Computed values

With r2SCAN+SOC, we obtain for a neutral Zn-on-Cu antisite (14-fold site) in TaCu3Zn2 (P4/mmm) (24-atom cell, from the pure elements) a formation energy of 0.13 eV.
With PBEsol, we obtain for the neutral V_C defect (site 1 of 8) in Ta₄MoSi₃C₈ (P3m1) (48-atom supercell, elemental reference states) a formation energy of 1.73 eV.
With mBEEF, we obtain for the neutral Al_P defect (site 2 of 4) in GaAl₄P₄As (Cm) (30-atom supercell, elemental reference states) (remark: doubtful: the cell isn't fully relaxed) a formation energy of 4.74 eV.
Calculations on the neutral V_Zr defect (15-fold site) in Zr₁₀NiSnSb₄ (C2) (32-atom supercell, elemental reference states) with r2SCAN-L (remark: doubtful: it includes the strain energy of another functional's geometry) yield a formation energy of 2.02 eV.
With LDA, we obtain for the neutral Oᵢ defect in CaSO₄ (I4₁/a) (24-atom supercell, elemental reference states) (remark: doubtful: it includes the strain energy of another functional's geometry) a formation energy of 1.63 eV.
With PET-OMat-S (machine-learned potential), we obtain for the neutral Taᵢ defect in ordered Ta₁.₇₅Nb₀.₂₅N (P3m1) (48-atom supercell, elemental reference states) a formation energy of 8.95 eV.
With MACE-MPA-0 (machine-learned potential), we obtain for the neutral Vac_Nb defect in Nb₂VSi₂ (P4/mbm) (30-atom supercell, elemental reference states) a formation energy of 2.56 eV.
Calculations on a neutral As vacancy (site 1 of 2) in Ga5NAs4 (Imm2) (30-atom cell, from the pure elements) with SG4 (remark: doubtful: it includes the strain energy of another functional's geometry) yield a formation energy of 2.41 eV.